First-principles data

According to HSE06 hybrid DFT, K$_{2}$PbP$_{4}$O$_{12}$ (space group I$\bar{4}$) has a theoretical band gap of 6.65 eV.
At the r2SCAN+U level, Li$_{2}$CoTeO$_{6}$ (space group R$\bar{3}$) shows a density of 5.30 g/cm³ and an energy above competing phases of 141 meV/atom.
At the r2SCAN+rVV10 level, PbLa$_{2}$Se$_{4}$ (space group I$\bar{4}$2d) shows a formation energy of -1.87 eV/atom.
At the r2SCAN+rVV10 level, Cd$_{3}$I$_{5}$Br (space group Pmmn) (remark: without LO-TO splitting) shows a highest zone-center phonon frequency of 178 cm-1.